Within DFT-PBEsol, Sc-doped wurtzite GaN with Sc on 16.7% of cation sites ((0001) film at -2% biaxial strain, one quasi-random Ga40Sc8N48 cell, uniform polarization reversal through the layered hexagonal structure) (remark: the same calculation in r2SCAN+rVV10 missed its lab check; real films switch at far lower fields) is found to have an intrinsic coercive field from the maximum slope of the switching path, forward of 41.1 MV/cm and an E$_{c}$ (intrinsic, max. path slope, backward) of 42.1 MV/cm.
the CCHO + O → CCO + OH reaction with all species adsorbed on Ru(10$\bar{1}$1) was studied in RPBE//rev-vdW-DF2 (remark: not checked against measurements), where its surface reaction energy ΔE, each adsorbate in its own cell equals 0.02 eV.
the gas-phase reaction Si(CH3)3(NHSi(CH3)3) + SiH3NHSiH3 → Si(CH3)3(N(SiH3)2) + Si(CH3)3(NH2) (second reactant: a molecular model of an imide bridge; surface modeled: silicon nitride) was studied in r²SCAN-D4//ωB97X-D3(BJ) (remark: not checked against measurements), where its ΔH of reaction at 298 K equals -4.1 kJ/mol.
The reaction PH3 → PH2* + H* (opening one of the surface's Si-Ge bonds) on hydrogen-passivated Si$_{0.5}$Ge$_{0.5}$(100)-(2×1) surface with a single H on every dimer atom (1.22 nm² cell, gas at 10 Pa) was studied in transition-state theory on ωB97M-V//r²SCAN+rVV10 (remark: r2SCAN+rVV10 missed its lab check on sticking probabilities; one random arrangement of the alloy), where its Arrhenius E$_{a}$ of the reaction from the adsorbed state at 250 °C equals 1.86 eV, its base-10 logarithm of the unimolecular rate constant from the adsorbed state in s⁻¹ at 250 °C equals -6.8, its log10 of the reverse rate constant in s⁻¹ at 250 °C equals -5.9 and its lg(r$_{f}$ / s⁻¹) per site, reverse reaction excluded, T = 250 °C equals -14.6.